DFT results

Within the RPA on formation and cohesion (on r2SCAN's orbitals), the Sc-Ta-Mn-Co compound ScTaMnCo3 (space group R3m, rhombohedral) is found to have an atomisation energy per atom within the random phase approximation (RPA) of 4.69 eV/atom.

Ca2CoSi (space group P4/nmm) was studied in the RPA on formation and cohesion (on r2SCAN's orbitals), where its atomisation energy per atom within the random phase approximation (RPA) equals 3.27 eV/atom.

Within the RPA on formation and cohesion (on r2SCAN's orbitals), TiW3C4 (space group R3m) is found to have an atomisation energy per atom within the random phase approximation (RPA) of 7.67 eV/atom.